Simulation summary

formula, symmetry, system, method, remark, result
HfZrN₂, "P6̄m2, hexagonal", "(112̄0) surface, slab thickness = 7.8 Å", PBE, -, density of states within about 0.2 eV of the Fermi level 0.526 states/eV per atom
TaNbC₂, "P6̄m2, hexagonal", "(112̄0) surface, slab thickness = 6.1 Å", r²SCAN, -, density of states within about 0.2 eV of the Fermi level 0.398 states/eV per atom
Ti2NbN3, Immm, -, rVV10, -, density of states within about 0.2 eV of the Fermi level 0.433 states/eV per atom
RhBi, -, "(101̄0)-oriented film, with a thickness of about 7 Å", PBEsol, doubtful, density of states within about 0.2 eV of the Fermi level 0.565 states/eV per atom
corundum-type Ti₂O₃, -, "(0001) surface, slab thickness = 7.0 Å", PBEsol, -, density of states within about 0.2 eV of the Fermi level 1.218 states/eV per atom
Li₄Ag₂PbBi, "R3m, rhombohedral", "(112̄0) surface, slab thickness = 11.8 Å", PBE+D3, doubtful, density of states within about 0.2 eV of the Fermi level 0.263 states/eV per atom
HfNbW2C3, R3m, "(11-20) surface, 4.7 Å film", PBE, -, density of states within about 0.2 eV of the Fermi level 0.578 states/eV per atom
TiHfCN, P4/mmm, "(110) surface, 9.0 Å film", PBEsol, -, density of states within about 0.2 eV of the Fermi level 0.256 states/eV per atom
AuSn₂Sb₂, "Aea2, orthorhombic", "(100) surface, slab thickness = 13.1 Å", PBEsol, -, density of states within about 0.2 eV of the Fermi level 0.357 states/eV per atom
CoAgSi₄, "R3̄m, rhombohedral", -, PBE, -, density of states within about 0.2 eV of the Fermi level 0.453 states/eV per atom
TiGeSi, "F222, orthorhombic", "(110) surface, slab thickness = 8.5 Å", AM05, -, density of states within about 0.2 eV of the Fermi level 0.568 states/eV per atom
W₃GeSi₅, "Imm2, orthorhombic", "(010) surface, slab thickness = 19.5 Å", PBEsol, -, density of states within about 0.2 eV of the Fermi level 0.364 states/eV per atom
NiFe, -, "(001)-oriented film, approx. thickness: 8 Å, orientation: {311} (parent cubic basis)", r²SCAN, -, density of states within about 0.2 eV of the Fermi level 0.663 states/eV per atom; spin polarisation near the Fermi level -58.61 %; largest spin moment on one atom 3.103 μB
TiAl2, Cmmm, "(010) surface, 18.2 Å film", LDA (VWN), -, density of states within about 0.2 eV of the Fermi level 0.474 states/eV per atom
Au₄NI, "I4̄m2, tetragonal", -, PBEsol, -, density of states within about 0.2 eV of the Fermi level 0.179 states/eV per atom
Ru₂NiAl₃, "Cmmm, orthorhombic", "(100) surface, slab thickness = 8.2 Å", PBEsol, -, density of states within about 0.2 eV of the Fermi level 0.652 states/eV per atom
SnSb2S2Te2, R-3m, "(10-11) surface, 10.6 Å film", PBEsol, -, density of states within about 0.2 eV of the Fermi level 0.152 states/eV per atom
WTiO4, Pmn21, "(100) surface, 4.3 Å film", PBEsol, -, density of states within about 0.2 eV of the Fermi level 0.393 states/eV per atom
TiRhCoAl, P4mm, "(110) surface, 8.5 Å film", optB88-vdW, doubtful, density of states within about 0.2 eV of the Fermi level 0.371 states/eV per atom
Fe₃Ni₂, "C2/m, monoclinic", "(001) surface, slab thickness = 5.5 Å", PBE, -, density of states within about 0.2 eV of the Fermi level 1.084 states/eV per atom; spin polarisation near the Fermi level -65.14 %; largest spin moment on one atom 2.752 μB
Ti, Fm-3m, "(111) surface, 14.2 Å film", vdW-DF-cx, -, density of states within about 0.2 eV of the Fermi level 1.891 states/eV per atom
FeCoPd, I4mm, "(100) surface, 7.0 Å film", AM05, -, density of states within about 0.2 eV of the Fermi level 0.963 states/eV per atom; spin polarisation near the Fermi level -65.04 %; largest spin moment on one atom 3.166 μB
Co₂ZrSi₂, "I4/mmm, tetragonal", "(100) surface, slab thickness = 9.3 Å", r²SCAN, -, density of states within about 0.2 eV of the Fermi level 0.836 states/eV per atom
TaN, P-62m, "(10-10) surface, 7.5 Å film", revPBE, -, density of states within about 0.2 eV of the Fermi level 0.379 states/eV per atom
Ru₅Si₃, "Pbam, orthorhombic", "(100) surface, slab thickness = 5.2 Å", BLYP, -, density of states within about 0.2 eV of the Fermi level 0.973 states/eV per atom
W3Mo2, Fmmm, "(010) surface, 6.8 Å film", PBE, -, density of states within about 0.2 eV of the Fermi level 0.920 states/eV per atom
Hf₂Al₃, "Fdd2, orthorhombic", "(100) surface, slab thickness = 9.5 Å", LDA, -, density of states within about 0.2 eV of the Fermi level 0.734 states/eV per atom
TiNbCN, "P4/mmm, tetragonal", -, r²SCAN, -, density of states within about 0.2 eV of the Fermi level 0.364 states/eV per atom; mean Fermi velocity 7.517 10⁵ m/s
MoCrAl, "I4mm, tetragonal", "(110) surface, slab thickness = 10.8 Å", PBE, doubtful, density of states within about 0.2 eV of the Fermi level 0.859 states/eV per atom
TaMoCN, P3m1, "(11-20) surface, 7.3 Å film", r2SCAN+SOC, -, density of states within about 0.2 eV of the Fermi level 0.364 states/eV per atom
antifluorite Be2B, Fm-3m, -, r2SCAN+D3(BJ), -, density of states within about 0.2 eV of the Fermi level 0.236 states/eV per atom; mean Fermi velocity 10.21 10⁵ m/s
CsCl-type NiAl, -, -, LDA, -, density of states within about 0.2 eV of the Fermi level 0.412 states/eV per atom; mean Fermi velocity 7.050 10⁵ m/s